Simulation summary

When tetragonal FrNa2TaO4 (I-42m, tetragonal) is calculated with DFT-HSE06, the softest optical mode frequency at q = 0 (negative if unstable) is 72.75 cm-1. We ran DFT (LDA) on cubic CrMn2Pd (Fm-3m, cubic) (remark: doubtful) and found that its softest optical mode frequency at q = 0 (negative if unstable) is 193.0 cm-1. We ran vdW-DF3-opt2 on monoclinic CsGaTe2 (C2/c, monoclinic) and found that its E_form is -0.7 eV per atom. When tetragonal Li2CuNi5 (I4/mmm, tetragonal) is calculated with PET-OMat-S (machine-learned potential), the GH is 52.53 GPa, the Hill Young's modulus EH is 138.9 GPa, the maximum zone-centre vibrational frequency of the computational cell is 470.0 cm-1, the energy of mixing ΔE_mix (reference states: LiCu3 and LiNi3, both in space group Pm-3m) is 12.23 meV atom⁻¹, the νH is 0.322 and the longitudinal sound velocity vl (polycrystalline) is 5.316 km/s.